Compound; Space group; Case; Theory; Remark; Result
As2Be3; I-42d; -; BEEF-vdW; -; mean atomic volume 14.9 Å³/atom
NaZnPO4; P21/c; -; r²SCAN; -; calculated E_g^dir 4.47 eV
I6La2Sr; Fmmm; spin polarisation off; r2SCAN+rVV10; -; mean atomic volume 37.0 Å³/atom
S2SnSr; Cc; -; HSE; -; calculated E_g^dir 1.21 eV
H4Na4O3; Pm; -; GGA-PBE; -; enthalpy of formation -1.09 eV/atom
MnTi5Ta2O16; Pmmm; -; r2SCAN+U; -; calculated band gap 0.72 eV
Au3Lu5Na2O10; R-3m; -; HSE; -; calculated band gap 3.60 eV
La3CoSb4Te2; P4/nmm; -; r²SCAN; -; mean atomic volume 28.9 Å³/atom
BaPd2As2; P4/mmm; -; GGA-PBE; -; mean atomic volume 22.5 Å³/atom
AuCs2F6Fe; Fm-3m; -; r2SCAN+U; -; total magnetic moment per atom 0.00 μB/atom
Ba5Mo2Tc2O15; P-3m1; -; r2SCAN+U; -; energy above the convex hull of competing phases 11 meV per atom
Al4Cd2Nb3Zr5; Pmm2; -; r²SCAN; -; mean atomic volume 19.1 Å³/atom
tavorite-type FFeLiO4S; -; -; r2SCAN+U; -; "current spin polarization P (maximized over direction) 0.0 %; maximum altermagnetic spin splitting 0.00 eV; mean altermagnetic band splitting 0.000 eV"
K2Pd3Pb4; R-3m; -; r²SCAN; -; "theoretical density 8.37 g/cm^3; DOS(E_F) 0.56 per eV per atom"
CuKS3Zr; Cmcm; -; r2SCAN+rVV10; -; total magnetic moment per atom 0.00 μB/atom
BaCoMnO4; P63; -; a learned potential, which relaxed it where DFT didn't; -; "MLIP-optimized volume 15.62 Å³/atom; MLFF formation energy at the MLFF-optimized geometry -1.959 eV/atom; energy above the convex hull after relaxation with a machine-learned potential alone 228 meV per atom"
Ag3Cs2P2Tl; R3m; -; r2SCAN+rVV10; -; total magnetic moment per atom 0.00 μB/atom
Li2RhF7; Cccm; -; GGA-PBE; -; calculated band gap 0.00 eV
CCsN; R3m; -; HSE; -; calculated E_g^dir 7.07 eV
CsHfO3Tl; Cmcm; -; DD-r2SCANH with spin-orbit coupling; -; lowest direct band-to-band transition energy minus band gap in DD-r2SCANH 0.03 eV
ZnCr2TeSe3; R-3m; metal: Zn; r²SCAN; -; "onset voltage of reduction relative to zinc 0.23 V; Q_red (first step, Zn uptake) 35 mAh/g; upper limit of the electrochemical stability window vs. Zn 0.58 V; first-step Zn extraction capacity 35 mAh/g"
LiVTe2O9; P-1; -; r2SCAN+U; -; total magnetic moment per atom 0.00 μB/atom
BiNiF6; R-3; -; r2SCAN+U; -; mean atomic volume 14.3 Å³/atom
Ag3Fe2O5; C2/m; -; r2SCAN+U; the magnetic order is undecided; total magnetic moment per atom 0.00 μB/atom
BrNO2; Pmmn; -; r2SCAN+D4; -; mean atomic volume 20.1 Å³/atom
RbCuCl2F; I4/mcm; -; r²SCAN; -; "current spin polarization P (maximized over direction) 0.0 %; maximum altermagnetic spin splitting 0.00 eV; mean altermagnetic band splitting 0.000 eV; E(lowest non-altermagnetic order) − E(lowest altermagnetic order) -9.0 meV per magnetic atom"
Ag3Ba2P3Sr; P-6m2; -; HSEsol; -; mean atomic volume 24.4 Å³/atom
AlO4Ta; C2/m; -; PET-OMAD; -; MLIP-predicted thermal pressure coefficient αK_T at room temperature 1.91 MPa/K
LaAc3Fe4O12; R-3c; -; r2SCAN+U; -; "theoretical density 8.16 g/cm^3; energy above the convex hull of competing phases 6 meV per atom"
RbErS2; R-3m; -; r2SCAN+rVV10; 4f moments left out; total magnetic moment per atom 0.00 μB/atom
Br5Na4Tl; Immm; -; r2SCAN+rVV10; -; "theoretical density 4.11 g/cm^3; energy above the convex hull of competing phases 32 meV per atom; cohesive energy (E_coh) 3.03 eV/atom"
F4FeLi; Cmmm; -; HSE; -; total magnetic moment per atom 0.00 μB/atom